Calculated properties

* interstitial O atom close to the interface between SiO₂ and 4H-SiC(11-20), 3.5 Å from interface 1 on the a-SiO₂ side, q = +1: 1 O + 1 Si neighbours, q = -2: 2 Si neighbours: HSE06 hybrid DFT (remark: one site in one model; shallow levels aren't counted; its depth differs with its charge) stable charge with the Fermi level at the VBM of 4H-SiC 0.00 e, stable charge with the Fermi level at the CBM of 4H-SiC -2 e